First-principles data

DFT-r2SCAN gives La₂BiF₁₁ [Ibam, No. 72] a distance to the next valence band of 0.00 eV.
r2SCAN+rVV10 predicts that AsSeCl [P3m1, No. 156] has a distance to the next valence band of 1.38 eV.
r2SCAN+rVV10 predicts that Ba₂LaGaS₅ [Cmc2₁, No. 36] has a distance to the next valence band of 0.00 eV.
r2SCAN+rVV10 gives AgBrCl2 [R-3m] a distance to the next valence band of 0.00 eV.
DFT-r2SCAN predicts that zeta-vanadium pentoxide has a distance to the next valence band of 0.20 eV.
DFT-r2SCAN predicts that ordered LiTa₀.₅Nb₀.₅RuSi [P4̄m2, No. 115] has a distance to the next valence band of 0.01 eV.
DFT-r2SCAN gives Rb₂SmTbO₄ [P2/m, No. 10] a distance to the next valence band of 0.00 eV.
r2SCAN+rVV10 predicts that CuMgCl₃ [P2₁/m, No. 11] has a distance to the next valence band of 0.05 eV.
r2SCAN+rVV10 predicts that NaLi₃TiSe₄ [P4̄3m, No. 215] has a distance to the next valence band of 0.00 eV.
r2SCAN+rVV10 predicts that YAgS₂ [R3̄m, No. 166] has a distance to the next valence band of 0.00 eV.
DFT-r2SCAN predicts that Sr₂CaO₃ [P3̄m1, No. 164] has a distance to the next valence band of 0.00 eV.
r2SCAN+rVV10 gives DyErGeCl₂ [P3m1, No. 156] a distance to the next valence band of 0.00 eV.